1. inward Si diffusion at stepped Mo(321), 1.8 Si atoms/nm² coverage, out of the favoured surface site into the favoured site 2.15 to 4.3 Å below the surface: BEEF-vdW + harmonic transition-state theory on rescaled rev-vdW-DF2 geometries and vibrations (remark: not checked against measurements; a whole plane shifted sideways, so it may depend on the slab's size; a lower route may have been missed; the saddle leads to a state with a displaced host atom) decimal logarithm of the rate constant k in reciprocal seconds at 200 °C -58.1, decimal logarithm of the rate constant k in reciprocal seconds at 300 °C -45.9, decimal logarithm of the rate constant k in reciprocal seconds at 400 °C -37.2
2. bare TiC(100), ordered monolayer of the thiol C8H18S (R-SH → RS* + ½ H2, R = octyl): rev-vdW-DF2 (remark: not checked against measurements; a small difference, which magnifies errors) reaction energy per additional molecule as coverage goes from 3.57 to 4.29 nm⁻² (negative if favourable) -0.2 eV, reaction energy per additional molecule as coverage goes from 4.29 to 5.36 nm⁻² (negative if favourable) -1.2 eV
3. non-crystalline Ga-Zn oxide of metal composition Ga:Zn = 1:2, O atom (neighbours Zn at 1.97 Å (which has 4 O), Zn at 1.99 Å (4 O), Ga at 2.06 Å (5 O), Zn at 2.11 Å (5 O); 2.62 Å from the defect) at an O vacancy (charge +2; the missing O was bonded to 4 Zn; nearest metals Zn at 2.2 Å, Zn at 2.6 Å, Zn at 3.0 Å, Ga at 3.1 Å and Zn at 3.2 Å), broadened by 1 eV, energy scale aligned to the experimental peak of ZnO: r2SCAN with a full core hole (remark: not checked against measurements; a learned potential made the glass) O K-edge absorption intensity at the top of peak 1 of 3 (as a cross section) 1.20 Mb, peak absorption cross section at the oxygen K edge (2nd peak out of 3) 0.67 Mb, O K-edge absorption cross section at the 3rd of 3 peaks 0.47 Mb
4. an α-In2Se3-type monolayer of Al2Se2Te (Se-Al-Se-Al-Te from the bottom), the polar form is the one with its fourfold metal below, in the reversed form with its fourfold metal above, on the polar form's lattice: DFT (LDA) (remark: not checked against measurements; the gap closes away from the polar form, so it's sensitive to the k-mesh) energy difference ΔE with respect to the polar phase 82.10 meV per 5-atom cell